Simulation summary

crystal, case, theory, remark, result
methylated silica glass (SiCOH) with three Si atoms for every two methyl groups (simulation cell Si27C18O45H54), "reaction Si-CH3 + H2O → Si-OH + CH4 of one molecule with one Si-CH3 bond, at one 1.83 Å bond picked for a low transition state, with the attacked Si bonded to 3 O and 1 C, and the leaving C to 3 H and 1 Si at angles of 111°, 111° and 111° to the bond, in the product", r²SCAN+rVV10, the glass is a bond-switching model, partial charge of the attacked silicon from Bader analysis 3.27 e; atoms-in-molecules (AIM) net charge of the molecule's oxygen -1.46 e
a-SiCN:H with 39 at.% H (modeled as Si36N22C28H54), "reaction Si-CH3 + CH3OH → Si-OCH3 + CH4 of one molecule with one Si-CH3 bond, at one 1.87 Å bond picked as typical, with the attacked Si bonded to 1 H and 3 C, and the leaving C to 3 H and 1 Si at angles of 105°, 113° and 114° to the bond, with the molecule beside it, before it reacts", r²SCAN+rVV10, the glass is a bond-switching model, partial charge of the attacked silicon from Bader analysis 2.74 e; Bader charge q(C) of the leaving atom -0.69 e; atoms-in-molecules (AIM) net charge of the molecule's oxygen -1.21 e; net atomic charge of the transferred H from Bader analysis 0.63 e